Calculated properties

compound & case & theory & remark & total electron-impact ionization cross section at 10 eV [Å²] & total electron-impact ionization cross section at 12 eV [Å²] & total electron-impact ionization cross section at 15 eV [Å²] & total electron-impact ionization cross section at 20 eV [Å²] & total electron-impact ionization cross section at 30 eV [Å²] & total electron-impact ionization cross section at 50 eV [Å²] \\
\hline
gaseous SnMe2Br & name: bromodimethyltin & binary-encounter-Bethe (BEB) theory on G0W0 levels//ωB97X-D3(BJ) & not checked against measurements & 0.308 & 1.41 & 3.57 & 7.48 & 12.2 & 15.3 \\
gaseous MgCp(SiMe3) & name: (cyclopentadienyl)(trimethylsilyl)magnesium & binary-encounter-Bethe (BEB) theory on G0W0 levels//ωB97X-D3(BJ) & not checked against measurements & 1.05 & 2.81 & 6.25 & 13.0 & 22.0 & 28.3 \\
gaseous Zn(vinyl)2 & name: divinylzinc & binary-encounter-Bethe (BEB) theory on G0W0 levels//ωB97X-D3(BJ) & not checked against measurements & 0.0276 & 0.880 & 2.41 & 5.19 & 9.24 & 12.6 \\
gaseous GaMe2(NEtMe) & name: (ethylmethylamido)dimethylgallium & binary-encounter-Bethe (BEB) theory on G0W0 levels//ωB97X-D3(BJ) & not checked against measurements & 0.348 & 1.08 & 3.12 & 7.97 & 14.8 & 20.3 \\